Calculated properties

* ThRu3Si2 (P6/mmm), +1% biaxial strain in the (11-20) plane: DFT (r2SCAN) strain perpendicular to the (11-20) plane -0.763 %
* Cd2TeSe (P-4m2), under biaxial strain of -3% in the (001) plane: DFT (PBE) computed VBM–CBM gap 0.36 eV
* GaAl2N3 (P-3m1), under biaxial strain of +2.4% in the (10-10) plane: DFT (PBEsol) strain energy 17.22 meV per atom, average in-plane normal stress (+ tensile, − compressive) 12.72 GPa
* anti-K2NiF4-type Sr4Sb2O: SevenNet-0 (machine-learned potential) (remark: without LO-TO splitting) ω_max(Γ) 282 cm^-1
* ScRuP (P-62m): DFT (r2SCAN) density of states within about 0.2 eV of the Fermi energy 0.295 states/eV per atom
* CdSnP2 (P3m1): PBE+D3(BJ) density of states within about 0.2 eV of the Fermi energy 0.139 states/eV per atom
* PbSi2N4 (I-42d): DFT-LDA volume 11.6 Å3/atom
* HfTeF2 (P4/mmm): DFT (PBEsol) bulk modulus K 89 GPa